compound, space group, case, method, result
CuBiCl4, -, sheet, DFT (PBE), computed Eg 0.8 eV
MgHgZnS3, #156, under biaxial strain of -2.4% in the (0001) plane, HSE06 hybrid DFT, computed smallest direct gap 1.954 eV